CsBrF2 (R-3m), on the lattice of RbBrF2 by HSE => calculated minimum direct band gap 4.829 eV
C28H10F8S4 (P21/c) by DFT-LDA => calculated minimum direct band gap 1.815 eV
Rb-Na-Ag-Bi compound Rb3NaAg2Bi2 (Pm) by HSE => calculated minimum direct band gap 1.358 eV
iron aluminum indium silicide (Fe3AlInSi3) (P-1), +2% biaxial strain parallel to (001) by PBEsol0 (remark: doubtful) => calculated minimum direct band gap 1.611 eV
SrScAgTe3 (P21/m) by PBE0 => calculated minimum direct band gap 1.811 eV
Cd3S2Se (C2/c) by GAM (remark: doubtful: this method may have relaxed the cell to another structure than the given one) => calculated minimum direct band gap 0.601 eV
Pb4SnSTe4 (I4/mmm), -2.4% strain applied along the [001] axis by r²SCAN => calculated minimum direct band gap 0.498 eV
C2F4 (P21/c) by HSE06+D3 => calculated minimum direct band gap 6.477 eV
indium lead gallium fluoride (InPbGaF6) (P312) by SOGGA11-X => calculated minimum direct band gap 5.745 eV, median photon energy of the optical transitions 10.00 eV
Cd3Mg2Se4Te (Imm2) by evGW0@PBEsol => calculated minimum direct band gap 1.736 eV
Ca3AsClBr2 (P4/mmm) by DD-r²SCANH => calculated minimum direct band gap 3.215 eV
C20F18N4 (P-1) by r²SCAN+D3(BJ) => calculated minimum direct band gap 2.000 eV
C6Al2Cl10N2Se4 (P-1) by r²SCAN+D3(BJ) => calculated minimum direct band gap 0.762 eV
C4H9NS3 (P212121) by DD-PBE0 => calculated minimum direct band gap 3.912 eV
cesium sodium magnesium phosphide (CsNaMg2P2) (P4mm) by HSE => calculated minimum direct band gap 1.887 eV
barium tin oxide (BaSnO3) (Pm-3m), 12 GPa by WC => calculated minimum direct band gap 2.013 eV [lab value: BaSnO3 (Pm-3m) at ambient pressure: smallest direct gap 3.5 eV (single crystal, onset of direct absorption, approximate, ellipsometry)]
Ca2SbTaO6 (R-3), 6 GPa by r²SCAN => calculated minimum direct band gap 1.532 eV
zirconium molybdenum tungsten oxide (ZrMoWO8) (Cm) by GGA-PBEsol => calculated minimum direct band gap 2.862 eV
molybdenum iron telluride (Mo2FeTe4) (P-1), same cell size and shape as Mo2RuTe4 by HSE => calculated minimum direct band gap 0.679 eV
sodium gold hafnium telluride (NaAu3HfTe4) (P-43m) by r²SCANh => calculated minimum direct band gap 1.623 eV
Pb2Mg6Se4Te3S (Fmm2), -3% biaxial strain in (001), no Poisson relaxation by MS0 => calculated minimum direct band gap 1.529 eV
C4H10 (P21/c), -1.2% biaxial strain in the (001) plane by HSE06+D3 => calculated minimum direct band gap 8.536 eV
C3IN (P21/m), 3 GPa by DD-r²SCANH => calculated minimum direct band gap 4.505 eV
Ag4Ge2S4TeSe (Cm), +2% biaxial strain in the (001) plane by GGA-PBEsol => calculated minimum direct band gap 0.248 eV